First-principles data

(11-20)-oriented Ti4CP2N surface (P-3m1), 4.7 Å slab; GGA-PBEsol; surface energy γ 2.43 J m⁻²
ZrGeO4 (P21/c); r²SCAN; average bond length from Zr to its 6 closest atoms 2.095 Å
uranium arsenide UAs2 (Pnma), (010) face, 7.6 Å slab; DFT-LDA (remark: doubtful: it includes the strain energy of another functional's geometry); surface energy γ 1.39 J m⁻²
TaSnSe2 (P63/mmc), V substituting for Ta, 1 in 8; HISS (remark: doubtful: the cell isn't fully relaxed); density of states within about 0.4 eV of the Fermi energy 0.296 states/eV per atom
tantalum palladium selenide Ta2PdSe6 (C2/m), neutral Ta_Pd center, 45-atom simulation cell; vdW-DF-C09; density of states within about 0.4 eV of the Fermi energy 0.263 states/eV per atom
lanthanum platinum germanide LaPt2Ge (Pnma), (100) face, 3.8 Å slab; HSE; E_vac − EF 3.57 eV
La-Cu-Bi compound La3Cu3Bi4 (I-43d); r2SCAN+D3(BJ); computed max. energy gap near EF 0.451 eV; computed energy gap between occupied and unoccupied states 0.451 eV
InGaAlSb3 (P3m1), Hg substituting for In (site 1 of 2), 1 in 6; HSE (remark: doubtful: it includes the strain energy of another functional's geometry); substitution energy 0.94 eV
Sr-Ag-Ga compound Sr2AgGa3 (Fmmm), Al_Ga center (site 1 of 2), 1 out of 18; r²SCAN; substitution energy 0.45 eV
calcium ruthenium hydride Ca2RuH6 (Fm-3m); rMS-RPBEl; E_f -0.55 eV/atom
Nb2CN (Imm2); r²SCAN; E_f -0.85 eV/atom
Hf3ZrTa4Nb4 (Cm); r²SCAN; D_calc 12.33 g/cm3; mean NN distance 2.856 Å; unit-cell parameter a 14.47 Å; lattice parameter b 4.737 Å; c 8.214 Å; ∠(a, c) of the conventional cell 124.6 °